Calculated properties

r2SCAN gives manganese substituted for silicon at the (011) twin boundary in C54-structured TiSi<sub>2</sub> (solute on the silicon site, offset 1.1 Å from the boundary plane, 1.13 nm² of GB area per solute, lattice constants a < b < c) (remark: not checked against measurements) an E<sub>seg</sub> vs. substitutional solute in bulk TiSi<sub>2</sub> (E<sub>seg</sub> < 0: segregation favored) of -0.31 eV.